We ran LAK on r²SCAN geometries on the 102 O atoms in amorphous Ga-Zn-O with Ga:Zn = 5:1 (quenched, defect-free, sample ID 5) (remark: such values missed their lab check; a learned potential made the glass) and found that its mean abs(C_Q) of O-17 over all sites is 4.71 MHz, its magnitude of the ¹⁷O quadrupole coupling constant C_Q averaged over the 89 atoms with 3 metal nearest neighbors is 4.95 MHz and its magnitude of the ¹⁷O quadrupole coupling constant C_Q averaged over the 11 atoms with 4 metal nearest neighbors is 2.72 MHz.

When Ga on As's site in zinc-blende GaAs in F-43m (net spin 1 μB at charge -1 and 0 μB at charge -2) is calculated with r²SCAN (remark: such barriers missed their lab check, and real ones can be far lower), the classical barrier for electron capture at charge state -1 (configuration-coordinate diagram) is 0.04 eV, the Marcus barrier for electron capture in charge state -1 is 0.08 eV and the Marcus barrier height for hole trapping at the defect with charge -2 is 0.24 eV.

We ran r²SCAN on HSE06 geometries on F on O's site next to P on Si's site in HfSiO4 in I41/amd (charge -1, spin 1/2, about C1 symmetry, nucleus: P with 3 O at 1.66 to 1.78 Å and 1 Si at 2.45 Å, part of the defect and with the most spin) (remark: this charge is never the stable one) and found that its Voronoi spin population of the atom is 0.503 electrons.

When the gas-phase dissociation MnCp(CO)(NCMe)⁻ (rearranged) → Mn(CO)(NCMe)⁻ + Cp (NCMe: acetonitrile) is calculated with ωB97M-V//ωB97X-D3(BJ) (remark: not checked against measurements; a ground state's spin is unsure; the ion may have a lower form; spin-contaminated), the ΔE of dissociation at 0 K is 3.24 eV.

We ran r²SCAN on HSE06 geometries on Al on Hf's site next to Ga on Hf's site in HfZrO4 in Pc (polar orthorhombic phase, Hf and Zr in alternate (001) planes, charge -1, spin 1/2, about C1 symmetry, nucleus: O with 1 Al at 2.04 Å, 1 Hf at 2.05 Å, 1 Zr at 2.18 Å and 1 O at 2.23 Å, 2.23 Å from the atom with the most spin) (remark: this charge is never the stable one; in a test radical the isotropic part was over 25% off the all-electron value) and found that its isotropic hyperfine interaction with the oxygen-17 nucleus is -75.6 MHz and its uniaxial hyperfine constant b of the oxygen-17 nucleus (A∥ = a + 2b) is -43.2 MHz.

We ran r²SCAN+rVV10 on the reaction 1/2 Cl2(g) → Cl(surface) on Ge(111), with one Cl on each top Ge atom, after adsorbing 1.6 Cl per nm² (1.25 nm² cell) (remark: this method missed its lab check on metals; a rebuilt layer, which a real surface needn't reach) and found that its average reaction energy from zero to this coverage is -0.58 eV.

When the surface step Al(C2H5)3(ads) → Al(C2H5)2(ads) + C2H5(ads) on Al/Rh-terminated RhAl(110) with a preadsorbed F coverage of 9.9 nm⁻² (slab cell with a surface area of 1.01 nm²) is calculated with RPBE//rev-vdW-DF2 (remark: the layer has a lower arrangement that the search missed; the surface itself rearranges; counts from the reactant's rearranged layer; the top may be too high, as its layer is in a higher form than the reactant's; the search may have missed a lower arrangement of the layer; may include a further rebuilding of the surface; any barrier to entering the layer is left out), the E_TS relative to the gas-phase reactant is -0.29 eV.

We ran r²SCAN on cadmium diffusion via vacancies in tetragonal Ti2N in P4_2/mnm (substitutional on the Ti site, paired with V_Ti) (remark: not checked against measurements; activation energies built on it missed their lab check) and found that its diffusion barrier along [001] is 2.42 eV, its upper limit on the migration energy for diffusion in all three dimensions is 2.56 eV and its E_saddle,max (solute hops) − E_min (solute–vacancy pair) is 0.78 eV.